a-In–Ga–Zn–O with cation ratio In:Ga:Zn = 4:1:1, O atom (bonded to 4 In; 2.71 Å from the defect) at interstitial H (charge -1; as H on metal; nearest metals In at 1.8 Å, In at 2.0 Å, In at 2.9 Å, In at 3.0 Å and Ga at 3.0 Å); r²SCAN (remark: such values missed their lab check; a learned potential made the glass; usually not the lowest form at this charge); ¹⁷O QCC (C_Q) -2.00 MHz; quadrupole asymmetry parameter η 0.56
amorphous InGaZnO4 of low density (5.24 g/cm³), O atom (bonded to 4 In; 3.52 Å from the defect) at interstitial H (charge +1; as a hydroxyl; nearest metals Zn at 2.4 Å, Zn at 2.4 Å, In at 2.7 Å, In at 2.7 Å and In at 2.7 Å); r²SCAN (remark: such values missed their lab check; a learned potential made the glass; the sign means little, as η is near 1); ¹⁷O QCC (C_Q) 1.61 MHz; quadrupole asymmetry parameter η 0.99
a-In–Ga–Zn–O with cation ratio In:Ga:Zn = 1:1:4, O atom (bonded to 1 In and 2 Zn; 3.24 Å from the defect) at an O vacancy (charge +2; the missing O was bonded to 1 In, 1 Ga and 1 Zn; nearest metals In at 2.2 Å, Zn at 2.3 Å, Ga at 2.8 Å, Zn at 3.1 Å and Zn at 3.4 Å); HSE06 on r²SCAN geometries (remark: such values missed their lab check; a learned potential made the glass); ¹⁷O QCC (C_Q) 4.54 MHz
a-In–Ga–Zn–O with cation ratio In:Ga:Zn = 2:1:1, O atom (bonded to 3 In and 1 Zn; 3.19 Å from the defect) at an O vacancy holding one H (charge -1; as H on metal; the missing O was bonded to 1 Ga and 2 Zn; nearest metals Zn at 1.6 Å, Ga at 1.6 Å, Zn at 2.2 Å, Zn at 2.6 Å and In at 3.3 Å); r²SCAN (remark: such values missed their lab check; a learned potential made the glass; the structure isn't a minimum in HSE06; it may ionize in a larger cell; metals trap two of the electrons, and in HSE06 such forms are almost never as stable as charge +1); ¹⁷O QCC (C_Q) 4.79 MHz; quadrupole asymmetry parameter η 0.40